Calculated properties

Formula	Space group	Case	Method	Remark	Energy relative to the ordered I212121 structure [meV atom⁻¹]
AsCdPSn	P1	-	r2SCAN meta-GGA	-	2.550
CdGePSb	Cc	P1 order with 67% unlike pairs	MACE-MPA-0+D3(BJ) (machine-learned potential)	-	-39.44
SSeTi	Pc	-	r2SCAN meta-GGA	-	0.631
AlCuSSe	Cc	P1 order with 67% unlike pairs	SevenNet-l3i5+D3(BJ) (machine-learned potential)	-	-4.611
AgAlSTe	Cc	P1 order with 67% unlike pairs	PBEsol+D3(BJ)	doubtful: it includes the strain energy of another functional's geometry	-9.103
AsGeMgSb	C2	C2 order with 67% unlike pairs	HSE06 hybrid DFT	doubtful: it includes the strain energy of another functional's geometry	-0.003
CMgSeSn	Pmm2	-	SCAN	doubtful: it includes the strain energy of another functional's geometry	-5.883
AlKSeTe	Cc	-	DFT-LDA	doubtful: it includes the strain energy of another functional's geometry	-13.37
CuAlSTe	Ama2	-	HSE06 hybrid DFT	-	46.32
AgGaSO	P1	P1 order with 60% unlike pairs	B1WC	doubtful: it includes the strain energy of another functional's geometry	2.186